{"formula": "HfZrNi", "sg": "Fmmm, no. 69", "xc": "r²SCAN", "width of hyperbolic range [eV]": 0.00, "mean interband ε2 from 800 to 2500 nm": 64}
{"formula": "Sn2Sb", "sg": "I4/mmm", "xc": "r²SCAN+rVV10", "width of hyperbolic range [eV]": 0.00, "mean interband ε2 from 800 to 2500 nm": 64}
{"formula": "La6ON5", "sg": "C2/m, no. 12", "xc": "r²SCAN", "width of hyperbolic range [eV]": 0.00, "mean interband ε2 from 800 to 2500 nm": 0.19}
{"formula": "LaAu3Ga3", "sg": "Pmmn, no. 59", "xc": "r²SCAN", "width of hyperbolic range [eV]": 0.00, "mean interband ε2 from 800 to 2500 nm": 47}